Simulation summary

crystal & symmetry & case & theory & average DOS within approximately ±0.2 eV of the Fermi level [states/eV per atom] \\
\hline
tetragonal TaBAsO & P4/nmm & lattice parameters set to VBAsO values & SCAN & 0.630 \\